Calculated properties

Formula; Symmetry; Case; Theory; Remark; Result
m-ZrO2 (space group P21/c) with substitutional La at 6.25% and Ga at 6.25% of cation sites plus charge-compensating vacancies at 3.12% of O sites; -; cell and ions relaxed to zero stress, single Zr28La2Ga2O62 SQS cell; r2SCAN+rVV10; -; "mean static dielectric constant at fixed strain 22.4; lowest principal static κ at fixed strain 18.3; second-largest principal static permittivity at constant strain 22.8; highest principal static k value at fixed strain 26.0"
Li_i in amorphous Nb2O5; -; charge state q = +1, lowest-energy site per supercell, averaged over supercells; r2SCAN; a learned potential made the glass; "net Bader charge of Li 0.92 e; total spin moment of the cell 0 μ_B"
aqueous cleavage of the Si-O bond of Si(OSi(OH)3)F2-OSi(OH)3 (a cluster model of SiO2) by HF; -; 3 added explicit waters, c(etchant) = 1 mol/L, along the associative path; ωB97M-V/C-PCM//B3LYP-D4; this method missed its lab check; "ΔG(separated reactants → reactant complex) at 25 °C 21.1 kJ/mol; Gibbs free energy difference ΔG at 25 °C of transition state 1 (Si-F formation accompanied by H transfer) with respect to the sum of the isolated reactants 41.6 kJ/mol; ΔG of the first intermediate (adduct) vs. separated reactants at 25 °C 23.3 kJ/mol; ΔG of the second intermediate vs. separated reactants (adduct, 25 °C) 27.7 kJ/mol; TS3 free energy vs. free reactants (Si-O bond rupture, 25 °C) 30.7 kJ/mol; Gibbs free energy change from the separated reactants to the product complex at 25 °C 41.1 kJ/mol"
BaCeO3 (ilmenite type); -; at zero stress; HSE06 on r2SCAN+rVV10 geometries; "not checked against measurements; the ilmenite-type cell's phonons weren't tested"; energy with the perovskite phase taken as zero 257.1 meV per formula unit
a-InGaZnO4; -; "Ga atom (bonded to 4 O; to 5 O without the defect; 3.66 Å from the defect) at an O vacancy holding one H (charge +1; as H on metal; the missing O was bonded to 2 Ga and 1 Zn; nearest metals Ga at 1.8 Å, Zn at 2.0 Å, Ga at 2.8 Å, Zn at 3.2 Å and In at 3.3 Å)"; r2SCAN; "not checked against measurements; a learned potential made the glass; without the cell's charged background, about 0.2 eV higher per unit of positive charge; with the core hole its sign may differ"; "Ga 1s BE shift (initial state only) vs. mean Ga BE of the defect-free film 0.22 eV; defect-induced initial-state shift in the Ga 1s binding energy of the same atom -0.18 eV"
hydroxylated monoclinic ZrO2(-111) facet bearing 4.5 bridging OH groups per square nanometer; -; "reaction O-H* + MoO2Cl2 → O-MoO2Cl* + HCl at a full inhibitor layer of butanethiol (bound by BuSH + OH* → C4H9S* + H2O; 3.0 per nm²), less one molecule per cell,, 1.33 nm² supercell"; HSE06-D3(BJ)//r2SCAN+rVV10; "not checked against measurements; the separated products may be too high"; E(separated products) − E(separated reactants) -0.76 eV
cobalt aluminide; Pm-3m; isolated 1 nm thick (110) slab, thickness of 5 atomic planes; RPBE on rescaled PBEsol geometries; this method missed its lab check on elements' work functions; WF 4.72 eV
InMe3 adsorbed on Ge(100)-(2×1), with one H on each dimer atom; -; 0.78 intact molecules per nm²; r2SCAN+rVV10; at best metastable, as a reacted form is lower in r2SCAN+rVV10; "adsorbate net charge from Bader analysis -0.06 e; vacuum level shift upon adsorption 0.15 eV"
a-Al2O3 (7.2 OH/nm²); -; inhibitor layer of CF3C2H4SH (bound by CF3C2H4SH + OH* → C3H4SF3* + H2O), 1.11 nm² supercell; optB88-vdW//r2SCAN+rVV10; "r2SCAN+rVV10 missed its lab check on layers' densities and losses; one patch of a glass that a learned potential made; the full layer is unfavourable at 200 °C and 100 Pa; the slab has a lower form"; saturation coverage θ_sat (filled until no sites remain or further molecules gain over 0.5 eV less than the first) 3.6 molecules per nm²
cyclo[CH2CH2CHCHCH2CHCHCH]* on Al-terminated θ-CuAl2(001); -; -; rev-vdW-DF2; this method missed its lab check; formation energy relative to CH4(g) and H2(g) 7.13 eV
amorphous phase of In-Ga-Zn-O with 2:1:3 cation stoichiometry; -; "Ga atom (bonded to 5 O; 3.82 Å from the defect) at interstitial H (charge -1; as H on metal; nearest metals In at 1.8 Å, In at 2.5 Å, In at 2.9 Å, In at 3.2 Å and Zn at 3.3 Å)"; LAK on r2SCAN geometries; "such values missed their lab check; a learned potential made the glass; usually not the lowest form at this charge"; ⁷¹Ga quadrupole coupling C_Q (eQV_zz/h) 20.7 MHz
ionization of [Co(C3H2O4)(H2O)4] in water to its conjugate base [Co(C3H2O4)(OH)(H2O)3]⁻ and H⁺; -; ligand, in any protonation state: malonate; ωB97M-V/SMD//B3LYP-D4 with no outer waters and a literature proton hydration energy; "this method missed its lab check; the method's mean absolute error on like measurements is 4.1 log units"; "pKa value at 25 °C 11.7; ΔG°_rxn(25 °C) 66.5 kJ/mol"
nickel monoaluminide; Pm-3m; substitutional Ag on the Ni site, Δμi ≤ 0 and vacancy E_f ≥ 0 as the only bounds on the rich limits, no limits from other compounds; RPBE on r2SCAN geometries; not checked against measurements; "heat of solution of bulk silver at the Ni-rich limit 1.68 eV; heat of solution of bulk silver at the Al-rich limit 0.64 eV"
Si–O bond cleavage in the silicon oxynitride cluster model Si(NHSiH3)2(OH)-OSiH3 by F⁻ in aqueous solution; -; 3 added explicit waters, c(etchant) = 1 mol/L, along the associative path; PBE0-D3(BJ)/SMD//B3LYP-D4; this method missed its lab check; "ΔG(separated reactants → reactant complex) at 25 °C 21.2 kJ/mol; first transition-state free energy referenced to the reactants at infinite separation (silicon–fluorine bond formation, 25 °C) 47.3 kJ/mol; relative Gibbs energy of the intermediate adduct (25 °C, separated reactants taken as zero) 26.0 kJ/mol; ΔG_TS2 relative to the free reactants (Si-O breaking, T = 25 °C) 70.9 kJ/mol; Gibbs free energy change from the separated reactants to the product complex at 25 °C 35.8 kJ/mol"
O vacancy with added N near the amorphous Al2O3/amorphous In3GaZn2O8 interface; -; within non-crystalline Al2O3, 0.4 Å from interface no. 2; HISS; "one site in one model; includes a wider rearrangement of the stack; the same calculation in HSE06 missed its lab check"; "(+4/+2) charge transition level above the a-In3GaZn2O8 VBM 1.80 eV; (+2/-1) charge transition level above the a-In3GaZn2O8 VBM 2.41 eV"
gaseous NbF3(NHMe); -; name: trifluoro(methylamido)niobium; ωB97M-V//ωB97X-D3(BJ); not checked against measurements; EA (adiabatic) 1.04 eV
KHg2-type Al2Sr; -; relaxed using the r2SCAN functional, a the shortest axis and b the longest; r2SCAN; -; "ρ₀λ product along a (constant mean free path approximation) 35.2 ×10⁻¹⁶ Ω m²; ρ₀λ product along b (constant mean free path approximation) 83.2 ×10⁻¹⁶ Ω m²; product of bulk resistivity and electron mean free path for current along c, with constant mean free path 64.2 ×10⁻¹⁶ Ω m²; ρλ (constant λ, from direction-averaged σ) 53.5 ×10⁻¹⁶ Ω m²"
the gas-phase dissociative ionization e⁻ + SiF3(NHMe) → SiF2(NHMe)⁺ + F + 2 e⁻; -; -; r2SCAN-D4//ωB97X-D3(BJ); not checked against measurements; thermochemical threshold at 0 K 14.23 eV
an isolated pair of neutral Na and K atoms; -; lowest electronic state found, positive if the K end is positive; scalar-relativistic r2SCAN; -; "dipole at 0.4 Å internuclear separation -0.07 D; dipole at 0.45 Å internuclear separation 0.58 D; dipole at 0.5 Å internuclear separation 0.60 D; dipole at 0.6 Å internuclear separation 0.45 D; dipole at 0.7 Å internuclear separation 1.06 D; dipole at 0.8 Å internuclear separation 3.10 D"
zircon-type hafnium silicate; -; O vacancy paired with an interstitial H atom, minimum-energy configuration at every charge state; HSE06; "the supercell may bias an open shell's anisotropy; a doubtful electronic state; not checked against measurements"; "ΔE_form at ε_vol = -1.5% (hydrostatic), q = -2, EF at VBM 35 meV; ΔE_form at ε_vol = +1.5% (hydrostatic), q = -2, EF at VBM -65 meV; formation enthalpy change of the defect in charge state -2 with -2% equibiaxial strain in the (001) plane, Fermi energy at the valence-band edge -142 meV; formation enthalpy change of the defect in charge state -2 with +2% equibiaxial strain in the (001) plane, Fermi energy at the valence-band edge -40 meV; change in defect formation energy at -1% strain under uniaxial stress along [100] for charge state -2, most favorable orientation, Fermi level at the VBM -68 meV; change in defect formation energy at +1% strain under uniaxial stress along [100] for charge state -2, most favorable orientation, Fermi level at the VBM -33 meV"
Sc(cyclo[CCHCHCHCH]) adsorbed on Sc/Si-terminated ScSi(010) (axes c < a < b); -; -; rev-vdW-DF2; "this method missed its lab check; the program warned about an electronic state"; formation energy relative to Sc(s), CH4(g) and H2(g) 4.76 eV
TiBr4 adsorbed on Si-terminated C54-TiSi2(111) precovered with 8.8 Si per nm²; -; 1.36 nm² cell; RPBE//rev-vdW-DF2; the same calculation in rev-vdW-DF2 missed its lab check on clean surfaces; Ead (negative = bound) 0.40 eV
a-Al2O3/a-SiO2 stack; -; "O atom (bonded to 3 Al at 1.75 to 1.88 Å; 5.2 Å into the amorphous Al2O3 from the interface) in a stack"; HSE06 ΔSCF; "atoms' shifts narrowly missed their lab check; one small model of the interface"; O 1s binding energy shift relative to the average inside the amorphous Al2O3 0.00 eV
nonpolar orthorhombic Pbcn HfO2 co-doped with 6.25% Nb on the cation sublattice and 3.12% N on the anion sublattice; -; cell and ions relaxed to zero stress, single Hf30Nb2O62N2 SQS cell; LDA; not checked against measurements; "shortest pseudocubic lattice parameter 4.876 Å; intermediate axis length of the pseudocubic unit cell 5.139 Å; longest pseudocubic lattice parameter 5.647 Å"